{"formula": "Ba2Sc2O5", "sg": "No. 12", "xc": "LDA (VWN)", "calculated smallest direct gap [eV]": 3.789}
{"formula": "LuZr4In", "sg": "No. 65", "xc": "HSE12s+SOC", "volume [Å³ per atom]": 24.3}
{"formula": "Sn2Ge3Se3Te2", "sg": "R-3m", "xc": "PET-MAD-S 1.6 (machine-learned potential)", "shear modulus (Hill average) [GPa]": 30.08, "Young's modulus (Hill average) [GPa]": 75.41, "elastic constant C11 [GPa]": 88.91, "elastic constant C12 [GPa]": 27.47, "elastic constant C13 [GPa]": 37.19, "elastic constant C33 [GPa]": 77.12}
{"formula": "HfScCu2Si2", "sg": "No. 11", "xc": "r²SCAN", "mean distance from the Hf site to its 16 nearest neighbours [Å]": 3.006}
{"formula": "C40 TaSi2", "case": "+1.5% equibiaxial strain in (0001)", "xc": "PBEsol+SOC", "density of states within about 0.2 eV of the Fermi level [states/eV per atom]": 0.344}
{"formula": "Sr2CuGaO3S", "sg": "No. 129", "case": "[001]–[110] shear strain: +3.6%", "xc": "HSE", "mean electron mass [electron masses]": 0.30}
{"formula": "EuCo4P3", "sg": "No. 123", "case": "+1% equibiaxial strain in (001)", "xc": "GGA-PBEsol", "density of states within about 0.2 eV of the Fermi level [states/eV per atom]": 0.652, "spin polarisation near the Fermi level [%]": 24.80, "largest spin moment on one atom [μB]": 6.656, "energy relative to the unstrained cell [meV/atom]": 2.317, "mean in-plane stress, positive in tension [GPa]": 2.640}
{"formula": "Cd2PtSSe2", "sg": "No. 164", "xc": "GGA-PBEsol", "density of states within about 0.2 eV of the Fermi level [states/eV per atom]": 0.308}
{"formula": "PbTiS3", "sg": "No. 221", "xc": "TPSS", "density of states within about 0.2 eV of the Fermi level [states/eV per atom]": 0.291}
{"formula": "PdSi2", "sg": "No. 139", "xc": "PET-MAD-S 1.6 (machine-learned potential)", "remark": "doubtful: it relaxed to a cell whose proportions differ from the given one's by over 8%", "energy relative to the C2/m structure [meV/atom]": 178.7}
{"formula": "C7H5Br2NO2", "sg": "No. 2", "case": "at 1 GPa", "xc": "HSE06+D3(BJ)", "calculated smallest direct gap [eV]": 3.813, "hole mass (harmonic mean over directions) [m_e]": 2.453}
{"formula": "Ba2SnTiO6", "sg": "No. 225", "case": "ε_[110] = -3%, uniaxial", "xc": "GW (G₀W₀@PBE)", "calculated smallest direct gap [eV]": 4.839}
{"formula": "CH5NSe2", "sg": "Pc", "case": "at 4 GPa", "xc": "DFT-LDA", "volume [Å³ per atom]": 11.0}
{"formula": "C8H6O4", "sg": "No. 2", "case": "at 4 GPa", "xc": "rVV10", "remark": "without LO-TO splitting", "top optical phonon [cm⁻¹]": 3218}
{"formula": "wurtzite MgSe", "xc": "MN15", "calculated smallest direct gap [eV]": 4.714, "experimental value": "MgSe (zincblende, F-43m): band gap = 4.0 eV"}
{"formula": "C8H18As2O4", "sg": "C2/m", "xc": "r2SCAN+D3(BJ)", "volume [Å³ per atom]": 10.4}